Simulation summary

Crystal & Case & Method & Remark & Result \\
\hline
gaseous Si(vinyl)Cl & name: chloro(vinyl)silicon & binary-encounter-Bethe (BEB) theory on G0W0 levels//ωB97X-D3(BJ) & this method missed its lab check & peak total electron-impact ionization cross section 12.3 Å² \\
gaseous Ni(dmap)2 & name: bis(1-dimethylamino-2-propoxo)nickel & binary-encounter-Bethe (BEB) theory on G0W0 levels//ωB97X-D3(BJ) & not checked against measurements & peak total electron-impact ionization cross section 42.6 Å²; electron energy at the peak of the ionization cross section 80 eV \\
gaseous InH2(OMe) & name: dihydrido(methoxo)indium & binary-encounter-Bethe (BEB) theory on G0W0 levels//ωB97X-D3(BJ) & this method missed its lab check & peak total electron-impact ionization cross section 10.2 Å² \\
gaseous Hf(NMe2)3(NSi2H6) & name: tris(dimethylamido)(disilylamido)hafnium & binary-encounter-Bethe (BEB) theory on Hartree-Fock orbitals with an ωB97M-V threshold & not checked against measurements & peak total electron-impact ionization cross section 36.5 Å²; electron energy at the peak of the ionization cross section 74 eV \\
gaseous ZnI & name: zinc monoiodide & binary-encounter-Bethe (BEB) theory on Hartree-Fock orbitals with an ωB97M-V threshold & this method missed its lab check & peak total electron-impact ionization cross section 8.64 Å² \\
gaseous SiH2(SiMe3) & name: dihydrido(trimethylsilyl)silicon & binary-encounter-Bethe (BEB) theory on Hartree-Fock orbitals with an ωB97M-V threshold & this method missed its lab check & peak total electron-impact ionization cross section 16.4 Å² \\
gaseous MoCl(OMe) & name: chloro(methoxo)molybdenum & binary-encounter-Bethe (BEB) theory on G0W0 levels//ωB97X-D3(BJ) & not checked against measurements & peak total electron-impact ionization cross section 14.3 Å²; electron energy at the peak of the ionization cross section 72 eV \\
gaseous ScCp2(SH) & name: bis(cyclopentadienyl)(sulfanyl)scandium & binary-encounter-Bethe (BEB) theory on G0W0 levels//ωB97X-D3(BJ) & not checked against measurements & peak total electron-impact ionization cross section 32.5 Å²; electron energy at the peak of the ionization cross section 68 eV \\